DFT results

Compound & Space group & Case & Method & Formation energy [eV] \\
\hline
AlGa$_2$As$_3$ & P3m1 & $\mathrm{V_{Ga}}^{0}$ (site 1 of 4), 36-atom cell, μ$_i$ = μ$_i$(pure element) & PET-OMat-S (machine-learned potential) & 3.0 \\
SnScMg$_2$ & P4/mmm & $\mathrm{Sc_{Sn}}^{0}$, 32-atom cell, μ$_i$ = μ$_i$(pure element) & PET-OMAD-S (machine-learned potential) & 2.3 \\